formula; space group; system; method; remark; result
Cl-covered Mo(110) (5.4 Cl atoms per nm² on the terrace); -; etch step *MoCl2 + *Cl → MoCl3(g) (the Mo is an adatom, and takes Cl from the terrace), simulation cell with a 1.12 nm² cross-section parallel to the surface; transition-state theory on RPBE//r2SCAN+rVV10; "not checked against measurements; a structure isn't fully relaxed; the products lie above the transition state"; "log10 of the rate constant of the barrier-crossing step at 25 °C, with k in s⁻¹ 1.1; log10 of the rate constant of the barrier-crossing step at 250 °C, with k in s⁻¹ 6.3; log10 of the rate constant of the barrier-crossing step at 600 °C, with k in s⁻¹ 9.0"
single Na atom inserted into an amorphous SiN:H network with 20 at.% H; -; charge state +1, averaged over cells; PBEsol on r2SCAN geometries; "not checked against measurements; the glass is a bond-switching model; the guest binds to a flaw of the glass in some cells"; energy barrier to migrate 10 Å from the most stable site 1.24 eV
gaseous [Cu(iPr-amd)]2; -; iPr-amd: N,N'-diisopropylacetamidinato; PBE0-D3(BJ); -; "d_Cu-N (central atom-ligand bond) 1.878 Å; intrinsic atomic orbital charge on the central Cu 0.53 e; central-atom Cu charge from Bader charge analysis 0.53 e; central atom–central atom distance 2.422 Å"
Si + In system (two neutral atoms in free space); -; collision: head-on, energy: CM frame, electronic state: lowest found; scalar-relativistic CCSD(T); not checked against measurements; "closest-approach distance at 1000 eV 0.544 Å; closest-approach distance at 3000 eV 0.3692 Å"
(131) twin boundary in C54 TiSi2 decorated with N interstitials; -; solute density 1.37 per nm², axis labels chosen so that a < b < c; RPBE; not checked against measurements; segregation energy from the same sort of site in bulk TiSi2 (negative if bound) at the most stable site -0.96 eV
water-induced rupture of the Si–Si bond in the model SiGe cluster Si(GeH3)(SiH3)(OH)-SiH3 in aqueous medium; -; microsolvated by 3 additional waters, in pure water, direct adduct-free channel; PBE0-D3(BJ)/SMD//B3LYP-D4; this method missed its lab check; "ΔGRC relative to isolated reactants (T = 25 °C) 6.0 kJ/mol; G_rel of TS1 (Si-O formation, Si-Si scission, H transfer, T = 25 °C, isolated reactants as zero) 109.4 kJ/mol; Gibbs free energy of the intermediate (bond cleaved, new group on the central atom) relative to the separated reactants at 25 °C 93.4 kJ/mol; ΔG of TS2 vs. separated reactants (H transfer, 25 °C) 92.4 kJ/mol; Gibbs energy ΔG of the post-reactive complex relative to the reactants at infinite separation (25 °C) -54.5 kJ/mol"
the gas-phase dissociative ionization e⁻ + Fe(CO)4(PH3) → Fe(CO)4 + PH3⁺ + 2 e⁻; -; -; B2GP-PLYP-D3(BJ)//ωB97X-D3(BJ); "not checked against measurements; the double hybrid and the other functionals disagree; a ground state's spin is unsure; spin-contaminated"; 0 K thermochemical limit for the reaction 12.91 eV
amorphous In-Ga-Zn-O (In:Ga:Zn = 3:2:1); -; "H atom (neighbours Zn at 1.67 Å (which has 4 O); nearest O at 2.22 and 2.55 Å) with the most spin in its sphere at interstitial H (charge 0; as H on metal; nearest metals Zn at 1.7 Å, Zn at 2.3 Å, Ga at 2.9 Å, Ga at 3.2 Å and Ga at 3.3 Å)"; LAK on r2SCAN geometries; "a learned potential made the glass; the structure isn't a minimum in HSE06; this form is never the stable one in HSE06"; "Fermi contact term of the ¹H hyperfine interaction 802 MHz; ¹H hyperfine coupling tensor principal component (smallest in magnitude) 799 MHz; A_mid(¹H) (hyperfine principal value of intermediate magnitude) 802 MHz; ¹H hyperfine interaction along the principal axis of strongest coupling 805 MHz"
alpha-Al2O3; R-3c; interstitial Cu, charge +1, no free-carrier scattering, 1e20 defects/cm³, 300 K, relaxation-time approximation; HSE06 (partly with r2SCAN force constants) + T-matrix and Boltzmann transport; "the same calculation in r2SCAN missed its lab check on dopants that give free carriers; the defect's scattering is probably a little low"; "phonon frequency at 50% thermal conductivity accumulation 4.5 THz; phonon mean free path (MFP) at which cumulative κ reaches 50% of the total 47 nm"
AlCl3 on GaN(10-10) with every top Ga capped by one NH2 and every top N capped by one H; -; adsorbed as the whole molecule, 1.01 per square nanometre; HSE06-D3//r2SCAN+rVV10; "not checked against measurements; counts from the monomer, though the vapour can be largely dimers"; adsorption energy, negative when adsorption is favourable -3.00 eV
4H-carborundum; -; platinum substitutional on silicon, polytype 4H, Si h-site, defect charge -1, spin 2S = 3, no carrier-phonon scattering, N_def = 1×10²⁰ cm⁻³, orientational average; PBEsol (partly with r2SCAN force constants) + T-matrix and Boltzmann transport; "the same calculation in r2SCAN missed its lab check on dopants that give free carriers; the defect's scattering is probably a little low; leaves out scattering by the defect's spin or reorientation; from a small supercell, whose images affect the defect strongly"; "κph at 300 K for a 20 nm phonon-boundary scattering length 24.6 W/m·K; κph at 300 K for a 100 nm phonon-boundary scattering length 52.4 W/m·K; κph at 300 K for a 1000 nm phonon-boundary scattering length 81.9 W/m·K"
SiH4 on the unpassivated (111) face of bixbyite-phase Y2O3; -; adsorbed as the whole molecule, 0.52 per square nanometre; ωB97M-V//r2SCAN+rVV10; not checked against measurements; adsorption energy, negative when adsorption is favourable -0.81 eV
wurtzite ZnO with Mg on 50% of the cation sites, with the dopants filling adjacent basal planes in turn; -; stress-free, Zn24Mg24O48 cell, uniform polarization reversal through the layered hexagonal structure; r²SCAN; not checked against measurements; "ferroelectric switching barrier 39.3 meV per formula unit; energy difference between the reversed and initial states at fixed dopant positions 0.0 meV per formula unit"
gas-phase dissociative electron attachment e⁻ + MoO(OMe) → MoO + OCH3⁻; -; -; PBE0-D3(BJ)//ωB97X-D3(BJ); not checked against measurements; 0 K thermochemical limit for the reaction 2.95 eV
gas-phase reaction Si2Cl6 + H2O → Si(SiCl3)Cl2(OH) + HCl; -; -; ωB97M-V//PBE0-D3(BJ); "not checked against measurements; the barrier from the reactants' complex may be much higher"; "apparent enthalpy barrier of the single step at 298 K, relative to infinitely separated reactants 61.2 kJ/mol; activation Gibbs energy ΔG‡ at 298 K and 1 bar for a single step, with separated reactants as the zero of energy 105 kJ/mol; activation Gibbs energy ΔG‡ at 500 K and 1 bar for a single step, with separated reactants as the zero of energy 135 kJ/mol; activation Gibbs energy ΔG‡ at 700 K and 1 bar for a single step, with separated reactants as the zero of energy 164 kJ/mol"
gas-phase dissociation CuCp(C2H4)⁻ (rearranged) → Cu(C2H4) + Cp⁻; -; -; ωB97M-V//ωB97X-D3(BJ); "not checked against measurements; the ion is at best metastable; a dipole-bound anion wouldn't show in this basis"; dissociation energy at 0 K 1.79 eV
hydrogen-passivated silicon (001) surface with 2×1 periodicity; -; "reaction Si2H6(g) + H* → SiH3* + SiH4(g) (exchange with a surface group; the two bonds swap partners) at a surface Ge atom next to Ge, cell cross-section 2.36 nm² parallel to the surface"; transition-state theory on rev-vdW-DF2//r2SCAN+rVV10; not checked against measurements; log10(k/s⁻¹) from the adsorbed state at 800 °C 3.7
amorphous-phase InGaZnO4; -; "In atom (neighbours O at 2.02, 2.07, 2.08 and 2.18 Å; nearest metal Ga at 2.98 Å; 1.85 Å from the defect) at an O vacancy holding one H (charge 0; as H on metal; the missing O was bonded to 2 In, 1 Ga and 1 Zn; nearest metals In at 1.9 Å, In at 2.1 Å, Zn at 2.2 Å, Ga at 3.3 Å and Ga at 3.4 Å)"; LAK on r2SCAN geometries; "a learned potential made the glass; it may ionize in a larger cell; this form is never the stable one in HSE06"; "site-projected s spin magnetisation (PAW sphere) 0.011 electrons; p contribution to the atom's net spin in its projector augmented-wave (PAW) sphere 0.016 electrons; net spin of d character in the atom's projector augmented-wave sphere 0.012 electrons"
surface decomposition of CHOH* to COH* + H* on the Si termination of tetragonal-phase WSi2(112); -; -; rev-vdW-DF2; "this method missed its lab check; the surface itself rearranges"; energy barrier for the surface reaction from the adsorbed initial state 1.11 eV
bare Cu(111); -; "reaction C3H7Cl2Si* + H2 → C3H8Cl2Si + H* at a full inhibitor layer of trichloro(propyl)silane (bound by Si(nPr)Cl3 → SiC3H7Cl2* + Cl*; 2.0 per nm²), 1.48 nm² cell"; RPBE//r2SCAN+rVV10; r2SCAN+rVV10 missed its lab check on layers' densities and losses; "ΔETS (vs. separated reactants) 0.96 eV; maximum barrier from a local minimum on the reaction path 0.31 eV; reaction energy from the separated reactants to the adsorbed products -0.12 eV; overall reaction energy, separated reactants to separated products -0.74 eV; desorption energy of the gaseous by-product -0.62 eV"
brookite TiO2(210) (Pbca, free-standing slab, 4 cation layers); -; indexing cell: 9.2 × 5.4 × 5.1 Å, adsorbates: none; one-shot HSE06 on r2SCAN+rVV10 orbitals and geometries; "this method missed its lab check; the k-mesh can miss a band edge"; E_vac − E_VBM(bulk) averaged over both surfaces 8.21 eV
hafnium zirconate; Pc, #7; gold substitutional on hafnium, chemically ordered alloy, most stable configuration at every charge state; DD-r2SCAN; "the supercell may bias an open shell's anisotropy; not checked against measurements"; "dE_f/dε for biaxial strain in the (001) plane, tension positive, q = 0 15 meV/%; formation energy change per unit tensile strain under [100] uniaxial stress, defect charge 0 -18 meV/%"
Si2N2O; Cmc21; B on Si's site, charge +1, spin 1, about C1 symmetry, nucleus: O with 1 B at 1.42 Å and 1 Si at 1.64 Å, 2.49 Å from the atom with the most spin; DD-PBE0 on HSE06 geometries; -; "¹⁷O A_iso -14.4 MHz; electron–nuclear dipolar coupling constant T for ¹⁷O (A∥ = A_iso + 2T) 3.35 MHz; ¹⁷O quadrupole coupling constant -6.82 MHz; local spin population from Voronoi analysis 0.072 electrons"
gaseous AlMe(NH2)2; -; name: diamido(methyl)aluminium; binary-encounter-Bethe (BEB) theory on Hartree-Fock orbitals with an ωB97M-V threshold; not checked against measurements; "total electron impact ionisation cross-section at 70 eV 11.1 Å²; total electron impact ionisation cross-section at 100 eV 10.7 Å²; total electron impact ionisation cross-section at 200 eV 8.43 Å²; total electron impact ionisation cross-section at 500 eV 4.91 Å²; total electron impact ionisation cross-section at 1000 eV 2.96 Å²"
a-Ta2O5 with an OH site density of 4.7 sites/nm²; -; reaction OH* + Hacac → acac* + H2O (Hacac = acetylacetone (enol)), cell footprint 1.27 nm²; rev-vdW-DF2//r2SCAN+rVV10; "r2SCAN+rVV10 missed its lab check on barriers; one patch of a glass that a learned potential made; the slab has a lower form"; "surface reaction barrier starting from the adsorbed state 0.29 eV; ΔETS (vs. separated reactants) -0.89 eV"
amorphous In-Ga-Zn-O (In:Ga:Zn = 10:1:1); -; "O atom (bonded to 3 In and 1 Zn; 3.37 Å from the defect) at interstitial H (charge -1; as a hydroxyl; nearest metals In at 2.4 Å, In at 2.5 Å, In at 2.6 Å, In at 2.7 Å and In at 2.9 Å)"; r²SCAN; "not checked against measurements; a learned potential made the glass; the structure isn't a minimum in HSE06; it may ionize in a larger cell; metals trap two of the electrons, and in HSE06 such forms are almost never as stable as charge +1; includes a lasting rearrangement of the glass; without the cell's charged background, about 0.2 eV higher per unit of positive charge; with the core hole its sign may differ"; "O 1s BE shift (initial state only) vs. mean O BE of the defect-free film -0.06 eV; initial-state O 1s core-level shift (CLS) from the same atom's binding energy in the pristine structure 0.16 eV"
slab model of the tetragonal HfO2 (100) surface (P42/nmc, free-standing, 8 cation layers); -; planes indexed using lattice constants 3.6, 3.6, 5.2 Å, after adsorption of 5 H2O on each face of the 37 Å² cell; one-shot HSE06 on r2SCAN+rVV10 orbitals and geometries; "not checked against measurements; it may have no barrier to the lower form; some molecules are loosely bound and turn easily; sensitive to the arrangement of H; only metastable; the k-mesh can miss a band edge"; "IP (average of both sides) 6.83 eV; electron affinity χ (two-surface average) 0.68 eV; theoretical energy band gap (counting any surface states) 6.16 eV"
a free-standing (011) film of 8 cation layers cut from polar orthorhombic (Pca21) ZrO2; -; polar axis c, with 1 × (NH2⁻ added on the positive face and H⁺ added on the negative face) per 38 Å² cell; r2SCAN on r2SCAN+rVV10 geometries; "not checked against measurements; rough, as the bare film leaves this phase"; ΔE_rxn per pair of charges added to the faces (clean-slab reference, NH3 consumed, exothermic if negative) -0.115 eV
H-passivated Si0.75Ge0.25(001)-2×1, except at the reaction site, pseudomorphic to Si with −1.0% in-plane strain; -; reaction SiHCl3(g) → SiHCl2* + Cl* (dissociative adsorption) at the two atoms of one dimer (bare Si and bare Si), cell cross-section 2.36 nm² parallel to the surface; r2SCAN+rVV10; one random arrangement of the alloy; "d(Si-Si) of the new bond, product 2.34 Å; r(Cl-Si), bond formed, in the product geometry 2.08 Å"
metallic rhodium; Fm-3m, #225; lithium diffusion via vacancies, Rh-site substitutional–vacancy pair, vacancy also on the Rh site; RPBE on r2SCAN geometries; the same calculation in r2SCAN missed its lab check on differences between solutes; "diffusion activation energy at the equilibrium vacancy concentration 3.24 eV; activation energy of diffusion at a fixed vacancy concentration 1.48 eV"
W (110), bare; -; "reaction C2H5S* → C2H4 + SH* at a full inhibitor layer of ethanethiol (bound by EtSH → C2H5S* + ½ H2; 6.1 per nm²), cell footprint 1.48 nm²"; r2SCAN+rVV10; -; d_H-S (new bond, product state) 1.37 Å
gas-phase reaction CrO2Cl2 + H2O → CrO2Cl(OH) + HCl; -; -; PBE0-D3(BJ); not checked against measurements; "reaction enthalpy at 298 K 19.5 kJ/mol; reaction entropy at 298 K and 1 bar 3 J/(mol K)"